Ga2Ti2Fe in P4/mbm, +3% biaxial strain in the (001) plane
functional: PET-OMat-S (machine-learned potential)
energy relative to the unstrained cell: 13.89 meV/atom
mean in-plane stress, positive in tension: 4.783 GPa

orpiment (As2S3), -2.4% uniaxial strain along [001]
functional: MACE-MPA-0+D3(BJ) (machine-learned potential)
energy relative to the unstrained cell: 3.458 meV/atom
uniaxial stress, positive in tension: -2.018 GPa

V6Cu3Ag in Amm2, -2% biaxial strain in the (100) plane
functional: SevenNet-0 (machine-learned potential)
remark: doubtful: it relaxed to a cell whose proportions differ from the given one's by over 8%
energy relative to the unstrained cell: 8.342 meV/atom
mean in-plane stress, positive in tension: -5.127 GPa

β-InSe, +2.25% shear strain between [11-20] and [1-100]
functional: r2SCAN+D3(BJ)
energy relative to the unstrained cell: 1.097 meV/atom
shear stress: 0.529 GPa

CdHg4SeTe4 in Imm2, -2% biaxial strain in the (001) plane
functional: Stillinger-Weber (force field)
energy relative to the unstrained cell: 4.470 meV/atom
mean in-plane stress, positive in tension: -1.104 GPa

Mo2W3 in Fmmm, -1.5% uniaxial strain along [001]
functional: EAM (force field)
energy relative to the unstrained cell: 4.193 meV/atom
uniaxial stress, positive in tension: -5.630 GPa

NiRu5W2 in Amm2, +2% biaxial strain in the (001) plane, other dimensions held
functional: PET-MAD-S 1.6 (machine-learned potential)
energy relative to the unstrained cell: 20.47 meV/atom
mean in-plane stress, positive in tension: 11.55 GPa

Ru2TaZr in P4/mmm, +1.2% uniaxial strain along [100]
functional: PET-OMat-S (machine-learned potential)
energy relative to the unstrained cell: 0.836 meV/atom
uniaxial stress, positive in tension: 1.160 GPa

CoZrHf2 in Cmc2_1, -2.4% uniaxial strain along [100], other dimensions held
functional: PET-MAD-S 1.6 (machine-learned potential)
energy relative to the unstrained cell: 6.244 meV/atom
uniaxial stress, positive in tension: -4.387 GPa

Cu4AgCo3 in Cm, +1.12% shear strain between [100] and [010]
functional: PET-OMat-S (machine-learned potential)
energy relative to the unstrained cell: 0.196 meV/atom
shear stress: 0.437 GPa

MnAl in Pm-3m, -0.75% uniaxial strain along [111]
functional: r2SCAN
remark: doubtful
energy relative to the unstrained cell: 0.295 meV/atom
uniaxial stress, positive in tension: -2.197 GPa

In3PAs2 in Imm2, +0.8% biaxial strain in the (001) plane
functional: PET-OMAD-S+D3(BJ) (machine-learned potential)
energy relative to the unstrained cell: 0.780 meV/atom
mean in-plane stress, positive in tension: 0.585 GPa

Cu3NiCo in Imm2, +5.4% shear strain between [001] and [010]
functional: PET-OMat-S (machine-learned potential)
energy relative to the unstrained cell: 9.947 meV/atom
shear stress: 5.195 GPa

Ni4Co in R-3m, -1.2% uniaxial strain along [0001]
functional: EAM (force field)
energy relative to the unstrained cell: 1.563 meV/atom
uniaxial stress, positive in tension: -3.697 GPa

tetragonal perovskite TiBaO3, +2.4% uniaxial strain along [110]
functional: rigid-ion Morse (force field)
remark: doubtful
energy relative to the unstrained cell: 5.027 meV/atom
uniaxial stress, positive in tension: 5.156 GPa

Al2B6N5P3 in P3m1, -1% uniaxial strain along [1-100]
functional: PBEsol
energy relative to the unstrained cell: 0.962 meV/atom
uniaxial stress, positive in tension: -3.366 GPa